Calculations on CaRuC (space group P4/nmm) (at 3 GPa) with LDA yield a theoretical E_gap of 0.0 eV.